First-principles data

## PdNi in R-3m
DFT-LDA results
density of states within about 0.2 eV of the Fermi energy: 1.612 states/eV per atom
⟨v$_{F}$⟩: 2.900 10⁵ m/s
degree of spin polarisation around E$_{F}$: -69.86 %
maximum site-projected spin moment: 0.758 Bohr magnetons

## SnSiO$_{4}$ in F$\bar{4}$3m, cubic
MACE-MPA-0+D3(BJ) (machine-learned potential) results
V/N: 22.8 Å³ per atom

## Ba$_{2}$YCu$_{3}$O$_{8}$ in P4/mmm, tetragonal, +2% equibiaxial strain in (001)
DFT (PBEsol) results
V/N: 12.4 Å³ per atom

## ZnO in F$\bar{4}$3m, cubic, +0.8% [111] uniaxial strain
DFT (PBE) results
elastic strain energy: 0.289 meV atom⁻¹
tension-positive uniaxial stress: 1.369 GPa

## CdSiP$_{2}$ in P3m1, trigonal, lattice fixed to that of GeSiP$_{2}$
rVV10 results
density of states within about 0.2 eV of the Fermi energy: 0.737 states/eV per atom
⟨v$_{F}$⟩: 3.866 10⁵ m/s

## LaTaO$_{4}$ in P$\bar{4}$m2, tetragonal
SevenNet-l3i5 (machine-learned potential) results
lowest optical phonon frequency at Γ (imaginary shown as negative): -194.5 cm⁻¹

## InAl2Sb3 in I-4m2
PET-MAD-S 1.6+D3(BJ) (machine-learned potential) results
modulus of rigidity (Hill average): 23.84 GPa
modulus of elasticity (Hill average): 61.61 GPa
C$_{11}$: 86.83 GPa
C$_{12}$: 22.87 GPa
C$_{13}$: 39.04 GPa
C$_{33}$: 69.23 GPa

## HfSnSe$_{4}$ in P$\bar{3}$m1, trigonal, pressure: 3 GPa
PBE+D3(BJ) results
(V − V$_{0}$)/V$_{0}$: -7.026 %

## SnSi$_{3}$O$_{8}$ in R3m, rhombohedral
DFT-LDA results
remark: doubtful
calculated direct gap E$_{g}$,dir: 3.230 eV

## NiSnTa$_{2}$O$_{8}$ in C2/m, monoclinic
DFT (PBE) results
E$_{f}$: -2.04 eV atom⁻¹

## CSi$_{9}$ in Cm, monoclinic, under uniaxial strain of -3.6% in the [001] direction, other dimensions fixed
r2SCAN meta-GGA results
nearest-neighbor distance averaged over all atoms: 2.150 Å
minimum first-shell distance around Si: 1.890 Å
maximum first-shell bond length around silicon: 2.351 Å

## GeSi2O6 in C2, +3% biaxial strain in the (001) plane, other dimensions held
HSEsol results
calculated VBM–CBM gap: 6.30 eV

## Bi$_{2}$SbGaTe$_{6}$ in Cm, monoclinic, -0.75% equibiaxial strain in (100)
r²SCAN+rVV10 results
calculated VBM–CBM gap: 0.00 eV

## HfSn$_{2}$SiO$_{8}$ in P2/m, monoclinic
DFT (PBEsol) results
E$_{f}$: -2.41 eV atom⁻¹

## Ba2Mn2NiF10 in C2/m
PBE+U results
E$_{f}$: -3.33 eV atom⁻¹

## AgIn in P4/mmm, +2.4% biaxial strain in the (001) plane
revPBE+D3(BJ) results
remark: doubtful
elastic strain energy: 6.472 meV atom⁻¹